Calculated properties

| Crystal | Space group | System | Theory | Remark | Result |
|---|---|---|---|---|---|
| Ti2Ru2CoCuAl2 | No. 115 | P-4m2 order with 33% unlike pairs | AM05 | - | density of states within about 0.4 eV of the Fermi level 0.399 states/eV per atom |
| CoCu6Al7 | No. 10 | +1.5% biaxial strain in the (001) plane | r2SCAN+rVV10 | doubtful: the k-mesh, or the interpolation on it, may be too coarse | density of states within about 0.4 eV of the Fermi level 0.249 states/eV per atom |
| W2IrRh3Al2 | No. 38 | - | HSE06 | - | density of states within about 0.4 eV of the Fermi level 0.222 states/eV per atom |
| Mo3PtS4Te4 | No. 10 | - | LDA | - | density of states within about 0.4 eV of the Fermi level 0.437 states/eV per atom |
| TaMn2S6 | C2/m | no spin | rev-vdW-DF2 | - | density of states within about 0.4 eV of the Fermi level 0.904 states/eV per atom; energy relative to the ferromagnetic start 397.8 meV per Mn atom |
| CaCu2O3 | No. 59 | +0.5% biaxial strain in the (001) plane | GGA-PBEsol | - | density of states within about 0.4 eV of the Fermi level 0.284 states/eV per atom; energy relative to the unstrained cell 0.368 meV/atom; mean in-plane stress, positive in tension 0.899 GPa |
| CaNi3O4 | No. 223 | - | r²SCAN | - | density of states within about 0.4 eV of the Fermi level 0.298 states/eV per atom |
| Sc6AlN7 | No. 139 | at 6 GPa | GGA-PBEsol | - | density of states within about 0.4 eV of the Fermi level 0.035 states/eV per atom |
| Ni2In-type Mn2Sn | No. 194 | spins ferromagnetic | LDA | - | density of states within about 0.4 eV of the Fermi level 0.990 states/eV per atom; spin polarisation near the Fermi level -24.75 %; largest spin moment on one atom 2.551 μB |
| YLu2Sc3Pd6 | Immm | - | HISS | - | density of states within about 0.4 eV of the Fermi level 0.474 states/eV per atom |
| alpha-pentatantalum trisilicide | - | - | r²SCAN | - | density of states within about 0.4 eV of the Fermi level 0.480 states/eV per atom; shear modulus (Hill average) 124.8 GPa; Young's modulus (Hill average) 315.8 GPa; elastic constant C11 436.0 GPa; elastic constant C12 146.7 GPa; elastic constant C13 123.2 GPa |
| In5AuSb6 | No. 21 | on the lattice of In5GaSb6 | GGA-PBEsol | - | density of states within about 0.4 eV of the Fermi level 0.382 states/eV per atom |
| Y3Ni4Si4 | No. 71 | - | GGA-PBEsol | - | density of states within about 0.4 eV of the Fermi level 0.601 states/eV per atom; shear modulus (Hill average) 86.22 GPa; Young's modulus (Hill average) 213.2 GPa; Poisson's ratio (Hill average) 0.236; longitudinal speed of sound in a polycrystal 6.465 km/s; transverse speed of sound in a polycrystal 3.800 km/s |
| Pd6MnNiS8 | No. 10 | +1% uniaxial strain along [100], other dimensions held | BEEF-vdW | - | density of states within about 0.4 eV of the Fermi level 0.295 states/eV per atom; spin polarisation near the Fermi level -18.75 %; largest spin moment on one atom 3.743 μB |
| Cu2HgGeTe4 | No. 39 | - | LDA | - | density of states within about 0.4 eV of the Fermi level 0.357 states/eV per atom |
| Co2Ni3Si10 | No. 71 | -1.2% biaxial strain in the (001) plane | revTPSS | - | density of states within about 0.4 eV of the Fermi level 0.163 states/eV per atom |
| TaV2Rh3Ni6 | No. 12 | +3% biaxial strain in the (100) plane | r2SCAN+SOC | - | density of states within about 0.4 eV of the Fermi level 0.920 states/eV per atom |
| Mn4FeRu3Ni4Ga4 | No. 215 | +1.5% uniaxial strain along [111] | r2SCAN+rVV10 | - | density of states within about 0.4 eV of the Fermi level 0.524 states/eV per atom; spin polarisation near the Fermi level 60.80 %; largest spin moment on one atom 3.448 μB |
| Sn7Ge4Pb | No. 156 | - | GGA-PBEsol | - | density of states within about 0.4 eV of the Fermi level 0.116 states/eV per atom |
| Ru3Pd3Al5Sn | Cmm2 | +0.5% biaxial strain in the (001) plane | TASK | - | density of states within about 0.4 eV of the Fermi level 0.205 states/eV per atom |
| PbHgTe2 | No. 12 | -1.6% biaxial strain in the (010) plane | r²SCAN | - | density of states within about 0.4 eV of the Fermi level 0.302 states/eV per atom; energy relative to the unstrained cell 2.957 meV/atom; mean in-plane stress, positive in tension -0.881 GPa |
| Sr2YScAu4Zn4 | No. 12 | - | HSE06 | - | density of states within about 0.4 eV of the Fermi level 0.576 states/eV per atom |
| Ti2CoRuGe2 | No. 26 | - | LDA | - | density of states within about 0.4 eV of the Fermi level 0.715 states/eV per atom |
| Ti2Al3Ru3 | No. 166 | - | GGA-PBEsol | - | density of states within about 0.4 eV of the Fermi level 0.798 states/eV per atom; shear modulus (Hill average) 71.76 GPa; Young's modulus (Hill average) 188.7 GPa; elastic constant C11 282.2 GPa; elastic constant C12 123.9 GPa; elastic constant C13 101.0 GPa |